* SiPCl in P1, +0.8% uniaxial strain along [001]: PBEsol+D3(BJ) (remark: doubtful) mean electron effective mass 0.94 electron masses
* FeTeO₃F in P2₁/c, No. 14: PBE+U formation energy -1.9 eV per atom
* Cr₃Ni₂₀B₆ in Fm3̄m, No. 225: DFT (PBE) lattice constant a 10.46 Å
* ordered Sc₀.₇₅Ga₀.₂₅N in R3̄m, No. 166: DFT-LDA hole mass (harmonic mean over directions) 0.629 m_e
* K₄ZnPAs in R3m, No. 160: DFT (PBE) formation energy -0.4 eV per atom
* Pb₃SnTi₂O₉ in Pmm2, No. 25: DFT-LDA (remark: doubtful) hole mass (harmonic mean over directions) 0.510 m_e
* ordered Ge₀.₂₅Si₀.₇₅O₂ in P2/m, No. 10, -2.4% uniaxial strain along [100]: rev-vdW-DF2 volume 8 Å³ per atom
* cubic perovskite SrCoO₃ in Pm3̄m, No. 221: LAK density of states within about 0.2 eV of the Fermi level 0.485 states/eV per atom, spin polarisation near the Fermi level -59.70 %, largest spin moment on one atom 2.534 μB [experimental value: ordered moment = 2.1 μB (cubic perovskite, polycrystal, for Co, electrochemical synthesis)]
* Li₈HfO₆ in R3̄, No. 148, +2% uniaxial strain along [0001]: HSE06@PBE calculated smallest direct gap 7.109 eV
* CdMnSe₂ in R3m, No. 160: SCAN net magnetic moment 1.2 μB per atom
* CdZnSi2O6 in R3: r2SCAN meta-GGA calculated band gap 3.7 eV
* ordered Hg₀.₅Zn₀.₅S in P3m1, No. 156: PBE+D3(BJ) elastic Debye temperature 219.3 K